Calculated properties

formula	symmetry	case	functional	remark	DOS within ~0.4 eV of E_F [states/eV per atom]
Hf₄NbCN₄	No. 160	neutral vacant Hf site (site 4 of 4), 30-atom cell	HISS	-	0.217
SrCu₂Al₃	No. 191	-	r2SCAN	doubtful	0.311